DFT (PBEsol) predicts that C on the N site (C_{N}) in TiMoN2 in No. 164 (sublattice concentration 1/18) has a density of states within about 0.4 eV of the Fermi energy of 0.460 states/eV per atom. DFT (PBEsol) gives a neutral Cu-on-Sc antisite defect (Cu_{Sc}) in YScCu in No. 129 (supercell size: 24 atoms) a density of states within about 0.4 eV of the Fermi energy of 1.102 states/eV per atom. DFT (PBEsol) gives Co on the Ni site (Co_{Ni}) (site 1 of 4) in ScMn3Ni8 in No. 156 (sublattice concentration 1/24) a density of states within about 0.4 eV of the Fermi energy of 0.901 states/eV per atom, a spin polarization ratio near the Fermi energy of -34.75 %, a total spin magnetic moment of the cell of 44.21 μB and a maximum local spin moment of 3.622 μB. optPBE-vdW gives P substituting for As in MoAs in P3m1 (1 in 18) a density of states within about 0.4 eV of the Fermi energy of 0.485 states/eV per atom. DFT (PBEsol) predicts that Ag on the Au site (Ag_{Au}) (7-fold site) in Au4Sn2Sb in No. 11 (sublattice concentration 1/16) has a density of states within about 0.4 eV of the Fermi energy of 0.419 states/eV per atom. vdW-DF gives a neutral Y vacancy (V_{Y}) (12-fold site) in Y6RuSb2 in No. 189 (supercell size: 27 atoms) a density of states within about 0.4 eV of the Fermi energy of 0.988 states/eV per atom. TM gives Ta7BiGa4C4 in No. 187 (intermediate pair configuration) a density of states within about 0.4 eV of the Fermi energy of 0.385 states/eV per atom. rSCAN predicts that Nb2GaC MAX phase has a density of states within about 0.4 eV of the Fermi energy of 0.398 states/eV per atom. HSEsol predicts that Ta on the Hf site (Ta_{Hf}) (site 2 of 3) in Hf3TiIn in No. 63 (doped with 8.33% tantalum) has a density of states within about 0.4 eV of the Fermi energy of 0.642 states/eV per atom. r2SCAN meta-GGA gives Se on the Te site (Se_{Te}) (next to 3 Cu and 1 Sn) in Cu2SnTe3 in No. 8 (sublattice concentration 1/15) a density of states within about 0.4 eV of the Fermi energy of 0.172 states/eV per atom. r2SCAN meta-GGA gives InHf3Zr2N4 in No. 8 a density of states within about 0.4 eV of the Fermi energy of 0.435 states/eV per atom and a mixing enthalpy with respect to C2/m InHf5N4 and C2/m InZr5N4 of -9.804 meV atom⁻¹. HSE06 hybrid DFT predicts that a neutral Ga-on-Sn antisite defect (Ga_{Sn}) (site 2 of 2) in Pd9GaSn2 in No. 107 (supercell size: 24 atoms) has a density of states within about 0.4 eV of the Fermi energy of 0.197 states/eV per atom. r2SCAN meta-GGA predicts that a neutral Ni-on-Ti antisite defect (Ni_{Ti}) in HfTiMoNi in No. 216 (supercell size: 32 atoms) has a density of states within about 0.4 eV of the Fermi energy of 0.702 states/eV per atom. r²SCAN+SOC gives V substituting for Ta in TiTaSn4 in I4/mcm (1 in 4) a density of states within about 0.4 eV of the Fermi energy of 0.591 states/eV per atom. BEEF-vdW predicts that a neutral O vacancy (V_{O}) in RhPdO2 in No. 166 (supercell size: 28 atoms) has a density of states within about 0.4 eV of the Fermi energy of 0.344 states/eV per atom. optPBE-vdW predicts that a neutral Ca vacancy (V_{Ca}) (site 3 of 3) in BaCa6Mg2 in No. 123 (supercell size: 36 atoms) has a density of states within about 0.4 eV of the Fermi energy of 1.260 states/eV per atom. DFT (PBEsol) predicts that Zn on the Mn site (Zn_{Mn}) in Mn3Al10 in No. 194 (sublattice concentration 1/6) has a density of states within about 0.4 eV of the Fermi energy of 0.489 states/eV per atom, a spin polarization ratio near the Fermi energy of -2.48 % and a maximum local spin moment of 0.984 μB. DFT (PBEsol) predicts that Zr on the W site (Zr_{W}) in hexagonal WC in No. 187 (sublattice concentration 1/18) has a density of states within about 0.4 eV of the Fermi energy of 0.260 states/eV per atom. MS0 gives Mg on the Ti site (Mg_{Ti}) in TiCoNi2Al4 in No. 123 (sublattice concentration 1/4) a density of states within about 0.4 eV of the Fermi energy of 0.489 states/eV per atom. TM gives Fe2RhAu in No. 123 a density of states within about 0.4 eV of the Fermi energy of 0.747 states/eV per atom, a spin polarization ratio near the Fermi energy of -36.91 % and a maximum local spin moment of 2.944 μB. BLYP gives Ga substituting for Zn (site 3 of 3) in Zn12In in I4/mmm (4.17% Ga) a density of states within about 0.4 eV of the Fermi energy of 0.302 states/eV per atom. HSE06 hybrid DFT predicts that Pt5Pd3 in R-3m has a density of states within about 0.4 eV of the Fermi energy of 1.230 states/eV per atom. r²SCAN+SOC predicts that a neutral Ga-on-Y antisite (14-fold site) in Y4Ag2InGa in R-3m (32-atom cell) has a density of states within about 0.4 eV of the Fermi energy of 0.600 states/eV per atom. DFT-LDA predicts that MoOI2Cl2 in No. 1 has a density of states within about 0.4 eV of the Fermi energy of 0.376 states/eV per atom. r2SCAN meta-GGA predicts that CrRu2Zn in No. 123 has a density of states within about 0.4 eV of the Fermi energy of 0.786 states/eV per atom. HSE06 hybrid DFT predicts that a neutral Mg vacancy (V_{Mg}) in Mg2Y3Ag in No. 123 (supercell size: 24 atoms) has a density of states within about 0.4 eV of the Fermi energy of 0.769 states/eV per atom. DFT (PBEsol) predicts that Sc2GeN in R-3m has a density of states within about 0.4 eV of the Fermi energy of 0.291 states/eV per atom. HSE06 hybrid DFT gives neutral H at an interstitial site (H_{i}) in Au14ZnIn in No. 123 (supercell size: 32 atoms) a density of states within about 0.4 eV of the Fermi energy of 0.244 states/eV per atom. DFT (PBEsol) gives Bi on the Sb site (Bi_{Sb}) in Ti6CSb in No. 148 (sublattice concentration 1/4) a density of states within about 0.4 eV of the Fermi energy of 0.861 states/eV per atom. HSE06 hybrid DFT predicts that TaWCr2 in No. 123 has a density of states within about 0.4 eV of the Fermi energy of 0.522 states/eV per atom. HSE06 hybrid DFT gives VPt6Pd in No. 123 a density of states within about 0.4 eV of the Fermi energy of 0.722 states/eV per atom. r2SCAN meta-GGA gives Ba2Ir2BGe2 in C2/m a density of states within about 0.4 eV of the Fermi energy of 0.345 states/eV per atom.